Simulation summary

At the LDA level, hexagonal LiO ((0001)-plane biaxial strain: +1.6%) shows an energy relative to the unstrained structure of 2.815 meV/atom and an average in-plane normal stress (+ tensile, − compressive) of 3.575 GPa.

At the r2SCAN+D3(BJ) level, Al2 In4 P3 Sb3 (P3m1) ([11-20] axis strained uniaxially by +0.8%) shows an energy relative to the unstrained structure of 0.310 meV/atom and a tension-positive uniaxial stress of 0.554 GPa.

According to PET-OMAD-S (machine-learned potential), beta-MoSi2 (P6222) (+5.4% shear strain between [1-100] and [0001]) has an energy relative to the unstrained structure of 15.11 meV/atom and a σ_shear of 6.796 GPa.

According to SevenNet-0+D3(BJ) (machine-learned potential), monoclinic Y2O3 (C2/m) ([100] axis strained uniaxially by +2.25%) has an energy relative to the unstrained structure of 2.403 meV/atom and a tension-positive uniaxial stress of 2.490 GPa.

According to HSE06, Cd4HgS3Te2 (R3m) (+4.5% shear strain between [11-20] and [1-100]) has an energy relative to the unstrained structure of 3.872 meV/atom and a σ_shear of 0.912 GPa.

According to SevenNet-0 (machine-learned potential), As2 Ba4 Br1 H1 (R-3m) ((0001)-plane biaxial strain: +1.5%) has an energy relative to the unstrained structure of 2.149 meV/atom and an average in-plane normal stress (+ tensile, − compressive) of 0.684 GPa.

According to PET-MAD-S 1.6 (machine-learned potential), ordered Mg0.8Zn0.2S0.4Se0.6 (Imm2) ((001)-plane biaxial strain: -0.75%) has an energy relative to the unstrained structure of 0.453 meV/atom and an average in-plane normal stress (+ tensile, − compressive) of -0.416 GPa.

According to GFN1-xTB (tight binding), Ga2 In1 P3 (I-4m2) ((001)-plane biaxial strain: -3%) has an energy relative to the unstrained structure of 14.00 meV/atom and an average in-plane normal stress (+ tensile, − compressive) of -3.293 GPa.